DFT results

crystal  system  method  Si-O distance (reacting bond in the first reactant) [Å]  Si-O Mayer bond order (reacting bond in the first reactant)  Hirshfeld charge on the Si in the first reactant [e]  Si-O distance (reacting bond in the second reactant) [Å]  Si-O Mayer bond order (reacting bond in the second reactant)  Hirshfeld charge on the Si at the reaction site in the second reactant [e]
gas-phase reaction Si(OCH3)3(CH2CH2CH3) + Si(OH)(OSiH3)3 → Si(OH)(OCH3)2(CH2CH2CH3) + Si(OCH3)(OSiH3)3  second reactant: a molecular model of a lone silanol; surface modeled: silica  ωB97X-D3(BJ)  1.64  1.21  0.51  1.63  1.34  0.61